Q: What does RPBE//rev-vdW-DF2 give for CH3NCH adsorbed on Si-terminated Mo5Si3(110) (remark: the same calculation in rev-vdW-DF2 missed its lab check)?
A: The E_f [CH4(g)/NH3(g)/H2(g) reference] is 2.69 eV.

Q: What does RPBE ΔSCF on r²SCAN+rVV10 geometries give for a Br atom (in Br2Ge; bonded to Ge, and to 3 Cu of the surface; one of 2 alike) of reacted GeBr4 (split into Br2Ge (on Cu) and 2 × Br (on Cu)) on clean Cu(111) surface (θ = 1.14 nm⁻²) (remark: not checked against measurements; other products may be lower)?
A: The ΔEB(Br 3d5/2) relative to Ge-bonded Br in GeBr4 gas with the surface's pre-adsorption work function added is -2.70 eV.